Calculations on the (0 1 0) surface plane of MgNb35N18 in Cm, no. 8 with r²SCAN yield a γ_surf of 2.81 J m⁻². Calculations on the (10-10) surface plane of TiWC2 in P6_3/mmc, no. 194 with r²SCAN yield a γ_surf of 2.98 J m⁻².